Calculated properties

formula; case; method; closest nonbonded contact between adsorbate C and surface In [Å]; largest Ru-C bond length change upon adsorption [Å]; largest adsorption-induced change in C-C bond length [Å]
RuCp2 adsorbed on bare bixbyite In2O3(111); non-dissociative adsorption, θ = 0.56 nm⁻²; r2SCAN+rVV10; 2.89; -0.011; 0.011